According to DD-PBE0 on HSE06 geometries, the Al(Ga)-Mg(Ga) complex in wurtzite gallium nitride [P6₃mc] (charge 0, spin 1/2, about C1 symmetry, nucleus: Al with 4 N at 1.85 to 1.91 Å, part of the defect, 3.8 Å from the atom with the most spin) (remark: may not be the lowest state of this charge; not fully relaxed; the cell is far too small for this state) has a quadrupole coupling constant C_Q(²⁷Al) of -3.77 MHz and a spin density integrated over the atom's Voronoi cell of 0.000 electrons. According to r2SCAN on HSE06 geometries, Fe on Si's site in zinc-blende SiGe [F-43m] (an ordered alloy, charge -1, spin 5/2, about Td symmetry, nucleus: Ge with 4 Si at 2.39 to 2.40 Å, 6.06 Å from the atom with the most spin, mean of 12 alike) (remark: the ground state is unsure) has a spin density integrated over the atom's Voronoi cell of 0.018 electrons.